{"formula": "Hf3O8Zr", "sg": "Amm2", "case": "(100)-plane biaxial strain: +1.6%", "xc": "PET-OMAD-S+D3(BJ) (machine-learned potential)", "E_strained − E_unstrained [meV per atom]": 5.177, "mean in-plane stress σ∥ (positive = tensile) [GPa]": 4.624}
{"formula": "BaGe2O6Sr", "sg": "P4/mmm", "xc": "DFT-LDA", "remark": "doubtful: it includes the strain energy of another functional's geometry", "ΔEf [eV/atom]": -2.54}